* In2AlSb3 in P3m1: DFT-r2SCAN average volume per atom 33.2 Å^3/atom
* Be2SeTe in I-42d, +2.25% equibiaxial strain in (100), other strain components zero: B3PW91 calculated band-gap energy 3.40 eV
* Ca2La2Ag2SeS5 in Cm: DFT-r2SCAN calculated band-gap energy 1.22 eV
* Ba3CaFe2Se9 in P3m1: HISS (remark: not the ground state) average volume per atom 28.4 Å^3/atom
* GaRuZr in Imma: r2SCAN+SOC D(E) averaged from about 0.2 eV below to about 0.2 eV above E_F 0.960 states/eV per atom
* Mg2LaYSc2Pt4 in C222: HSE12s average volume per atom 21.4 Å^3/atom
* Ca2P2Sr in P-3m1: DFT-HSE06 calculated E_g^dir 2.756 eV
* BaN2Zn2 in P-3m1: DFT-r2SCAN average volume per atom 14.7 Å^3/atom